Computed values

La3Pt3InSn2 [Amm2, No. 38] by HSE → volume per atom 23.7 Å³ per atom
CuGe3As4 [Pmn21], (110) surface, 10.4 Å film by GGA-PBEsol → specific surface energy 0.47 J m-2
Ta4W3 [R-3m], Hf substituting for Ta (next to 4 Ta and 4 W), 1 in 16 by GGA-PBEsol → electronic DOS in a window of about ±0.4 eV centered on the Fermi energy 0.863 states/eV per atom
PdFeOTe (100) surface [P4/nmm, No. 129], 5.8 Å thick layer by GGA-PBEsol → specific surface energy 0.81 J m-2